First-principles data

According to DD-r2SCAN, the Hf<sub>Si</sub> defect in elemental silicon (Si) (ground-state structure at each charge state q) has a relaxation volume in charge state 0 of 14.9 Å3, a biaxial strain coefficient of the formation energy, (001) plane, tensile strain positive, charge state q = 0 of -116 meV/% and a strain coefficient of the formation energy for uniaxial stress along [110], tension positive, charge state q = 0 of -54 meV/%.